Simulation summary

r²SCAN+rVV10 predicts that the reaction OH* + OctPO3H2 → C8H18O3P* + H2O (OctPO3H2 = octylphosphonic acid) on SiOCH model surface of methylated a-SiO2 (2.8 Si-CH3/nm², 1.4 OH/nm²) (2.90 nm² surface unit cell) (remark: one patch of a glass that a learned potential made; the slab may have a lower form) has a QTAIM charge of the reacting Si atom at the transition state of 3.35 e and a QTAIM charge of the reacting H atom at the transition state of 0.65 e.